detailed balance with unit sticking on rev-vdW-DF2 run on SiI3N(CH3)2 adsorbed on Si-terminated HfSi(210) (axes b < c < a) (remark: this method missed its lab check on binding energies; an adsorbate has partly split; some starts fell apart, so it may be short-lived) finished: log10(k_des/s⁻¹) at 200 °C = -8.5, log10(k_des/s⁻¹) at 300 °C = -4.0, log10(k_des/s⁻¹) at 400 °C = -0.9
HSE06 run on zirconium(IV) silicate [I41/amd, No. 141], substitutional lanthanum impurity at the zirconium site adjacent to a substitutional nitrogen impurity at the oxygen site, charge +1, spin 1/2, about C1 symmetry, nucleus: O with 1 Si at 1.61 Å, 1 Zr at 2.17 Å and 1 La at 2.29 Å, 4.84 Å from the atom with the most spin (remark: a lower, rearranged state exists) finished: ¹⁷O A-tensor eigenvalue of smallest magnitude = -2.91 MHz, principal component of A(¹⁷O) with the second-largest magnitude = -2.94 MHz, ¹⁷O HFC principal value Aii (greatest in magnitude) = -5.94 MHz, core spin-polarisation contribution to A_iso(¹⁷O) = 0.74 MHz